Calculated properties

RPBE predicts that Mo at the Σ13 (31-40)[0001] symmetric tilt grain boundary in hcp Ru (solute coverage of one atom per 0.83 nm²) (remark: only its sign in r2SCAN was checked against measurements; the host has moments that may be an artifact) has a Δ(2γ_int) per solute atom in the Rice-Wang model, solute at its most stable site on either fracture surface (negative = embrittling) of -0.01 eV.

DFT-PBEsol gives the Σ3 (111)[1-10] symmetric tilt CSL boundary in CsCl-type IrAl with Ir substituted by P (solute coverage of one atom per 0.62 nm²) (remark: not checked against measurements; the fracture surfaces are metastable) a Δ(2γ_int) per solute atom in the Rice-Wang model, solute at its most stable site on either fracture surface (negative = embrittling) of -2.56 eV.